magnesium nickel oxide (Mg2Ni3O8) (space group C2/m, monoclinic) was studied in GW (G₀W₀@r2SCAN), where its computed Eg equals 2.0 eV.
Within r2SCAN meta-GGA, palladium niobium sulfide (PdNb3S6) (space group R-3, rhombohedral) is found to have a computed Eg of 0.0 eV.